Simulation summary

When delafossite CuFeO2 [R-3m] is calculated with a learned potential, on slabs that it relaxed and DFT didn't, the average surface energy of the equilibrium crystal shape from slabs relaxed with a machine-learned potential rather than DFT is 0.97 J/m², the fractional contribution of the dominant facet family to the Wulff surface area, using MLFF-relaxed rather than DFT-relaxed slabs is 88 %, the Wulff shape flatness (MLIP-relaxed slabs, no DFT relaxation) is 1, the equilibrium crystal shape (ECS) elongation from MLFF-relaxed slabs without DFT relaxation is 1.854 and the sphericity Ψ of the Wulff construction from slabs optimized with a machine-learned interatomic potential and not with DFT is 0.81. When Y5Mo2O12 [C2/m] (face: (0 0 1)) is calculated with a learned potential, on slabs that it relaxed and DFT didn't, the average surface energy of the equilibrium crystal shape from slabs relaxed with a machine-learned potential rather than DFT is 1.34 J/m², the fractional contribution of the dominant facet family to the Wulff surface area, using MLFF-relaxed rather than DFT-relaxed slabs is 52 %, the Wulff shape flatness (MLIP-relaxed slabs, no DFT relaxation) is 1.17, the equilibrium crystal shape (ECS) elongation from MLFF-relaxed slabs without DFT relaxation is 1.16, the sphericity Ψ of the Wulff construction from slabs optimized with a machine-learned interatomic potential and not with DFT is 0.90 and the Wulff area fraction of {001} from slabs relaxed with a machine-learned potential and not with DFT is 0.00 %. When Ba7Sn(BO3)6 [R-3] is calculated with a learned potential, on slabs that it relaxed and DFT didn't, the average surface energy of the equilibrium crystal shape from slabs relaxed with a machine-learned potential rather than DFT is 0.91 J/m², the fractional contribution of the dominant facet family to the Wulff surface area, using MLFF-relaxed rather than DFT-relaxed slabs is 43 %, the Wulff shape flatness (MLIP-relaxed slabs, no DFT relaxation) is 1, the equilibrium crystal shape (ECS) elongation from MLFF-relaxed slabs without DFT relaxation is 1.06 and the sphericity Ψ of the Wulff construction from slabs optimized with a machine-learned interatomic potential and not with DFT is 0.934. When quartz (SiO2) [P3221, trigonal] (face: (0 0 1)) is calculated with a learned potential, on slabs that it relaxed and DFT didn't, the average surface energy of the equilibrium crystal shape from slabs relaxed with a machine-learned potential rather than DFT is 1.34 J/m², the fractional contribution of the dominant facet family to the Wulff surface area, using MLFF-relaxed rather than DFT-relaxed slabs is 100 %, the Wulff shape flatness (MLIP-relaxed slabs, no DFT relaxation) is 1.113, the equilibrium crystal shape (ECS) elongation from MLFF-relaxed slabs without DFT relaxation is 1, the sphericity Ψ of the Wulff construction from slabs optimized with a machine-learned interatomic potential and not with DFT is 0.80 and the Wulff area fraction of {001} from slabs relaxed with a machine-learned potential and not with DFT is 0.00 %. We ran a learned potential, on slabs that it relaxed and DFT didn't on ZrBi [Cmcm, orthorhombic] and found that its average surface energy of the equilibrium crystal shape from slabs relaxed with a machine-learned potential rather than DFT is 1.15 J/m², its fractional contribution of the dominant facet family to the Wulff surface area, using MLFF-relaxed rather than DFT-relaxed slabs is 26 %, its Wulff shape flatness (MLIP-relaxed slabs, no DFT relaxation) is 1.196, its equilibrium crystal shape (ECS) elongation from MLFF-relaxed slabs without DFT relaxation is 1.06 and its sphericity Ψ of the Wulff construction from slabs optimized with a machine-learned interatomic potential and not with DFT is 0.93. We ran a learned potential, on slabs that it relaxed and DFT didn't on KIn4 [I4/mmm, tetragonal] (face: (0 0 1)) and found that its average surface energy of the equilibrium crystal shape from slabs relaxed with a machine-learned potential rather than DFT is 0.60 J/m², its fractional contribution of the dominant facet family to the Wulff surface area, using MLFF-relaxed rather than DFT-relaxed slabs is 45 %, its Wulff shape flatness (MLIP-relaxed slabs, no DFT relaxation) is 1, its equilibrium crystal shape (ECS) elongation from MLFF-relaxed slabs without DFT relaxation is 1.17, its sphericity Ψ of the Wulff construction from slabs optimized with a machine-learned interatomic potential and not with DFT is 0.96 and its Wulff area fraction of {001} from slabs relaxed with a machine-learned potential and not with DFT is 4 %. When K6OTe2 [P-3m1] is calculated with a learned potential, on slabs that it relaxed and DFT didn't, the average surface energy of the equilibrium crystal shape from slabs relaxed with a machine-learned potential rather than DFT is 0.32 J/m², the fractional contribution of the dominant facet family to the Wulff surface area, using MLFF-relaxed rather than DFT-relaxed slabs is 30 %, the Wulff shape flatness (MLIP-relaxed slabs, no DFT relaxation) is 1.36, the equilibrium crystal shape (ECS) elongation from MLFF-relaxed slabs without DFT relaxation is 1 and the sphericity Ψ of the Wulff construction from slabs optimized with a machine-learned interatomic potential and not with DFT is 0.942. When Ti3Ta3N [Fd-3m] is calculated with a learned potential, on slabs that it relaxed and DFT didn't, the average surface energy of the equilibrium crystal shape from slabs relaxed with a machine-learned potential rather than DFT is 1.969 J/m², the fractional contribution of the dominant facet family to the Wulff surface area, using MLFF-relaxed rather than DFT-relaxed slabs is 28 %, the Wulff shape flatness (MLIP-relaxed slabs, no DFT relaxation) is 1, the equilibrium crystal shape (ECS) elongation from MLFF-relaxed slabs without DFT relaxation is 1 and the sphericity Ψ of the Wulff construction from slabs optimized with a machine-learned interatomic potential and not with DFT is 0.97.